Simulation summary

Formula; Symmetry; System; Method; Remark; Result
Al₂CaGa₂; #44; -; PBEsol; -; heat of formation -0.29 eV per atom
Fe2Co3Ni3; P4mm; -; EAM (force field); -; V/N 11.2 A^3/atom
FeGeNiSi; #4; -; PBEsol; doubtful: it includes the strain energy of another functional's geometry; heat of formation -0.33 eV per atom
CGaMo₂ MAX phase; -; ε_[11̄00] = -0.8%, uniaxial; PBEsol; -; V/N 13.0 A^3/atom
LaY; #194; pressurized to 4 GPa; LDA; -; V/N 28.7 A^3/atom
CSi₇; #156; ε_[112̄0] = -1.6%, uniaxial; r2SCAN; doubtful: it includes the strain energy of another functional's geometry; total energy per atom referenced to zero strain 1.083 meV atom⁻¹
MoW₂; #69; -; PBE; doubtful; mean Fermi velocity ⟨v_F⟩ 7.857 10⁵ m/s
Cl₆LiNb; #148; -; PBEsol; -; θ_D from elastic constants 223.9 K